Simulation summary

InGa6AlN8 (P-42m, #111), (001) biaxial strain, ε = +2.4% / MACE-MPA-0+D3(BJ) (machine-learned potential) / strain energy per atom: 8.463 meV atom⁻¹ / average in-plane stress (σxx + σyy)/2 (tensile > 0): 4.747 GPa